Computed values

rhombohedral Cd$_7$STe$_6$ [R3m], +0.5% (0001) biaxial strain
functional: PBEsol
volume: 33.0 Å^3/atom

monoclinic nickel diselenide (NiSe$_2$) [C2/m]
functional: r²SCAN
calculated band-gap energy: 0.00 eV

monoclinic C$_2$H$_6$Zn [P2$_1$/c]
functional: r2SCAN+D3(BJ)
CBM effective mass: 0.63 m_e

tetragonal Li$_3$Pt$_2$ [I4/mmm]
functional: LDA
calculated band-gap energy: 0.00 eV

trigonal Co$_2$Fe$_7$ [P-3m1], +1.5% equibiaxial strain in (0001), other strain components zero
functional: PBEsol
magnetization M: 2.32 μB per atom

C2H2N6O4 [P21/c]
functional: rVV10
softest optical mode frequency at q = 0 (negative if unstable): 36.93 cm-1

wurtzite ZnSe [P63mc], +1.5% uniaxial strain along [11-20]
functional: r2SCANh
calculated minimum direct band gap: 2.392 eV
experimental value: unstrained ZnSe (wurtzite, P63mc): band gap 2.8 eV (0 K, direct)

orthorhombic Mo$_5$Al$_3$ [Imm2]
functional: optB88-vdW
density of states within about 0.2 eV of the Fermi energy: 0.752 states/eV per atom